formula, space group, system, functional, remark, apparent carrier concentration from the magnitude of the mean Hall coefficient at 295 K [×10²² cm⁻³], μH(295 K) per nm of mean free path [cm²/Vs]
LaIrGe3, I4mm, crystal structure from r2SCAN, r2SCAN + Boltzmann transport with a constant mean free path, "this method missed its lab check; the bands' parts of the mean Hall coefficient nearly cancel, so unequal scattering could change even its sign", 3.85, 0.741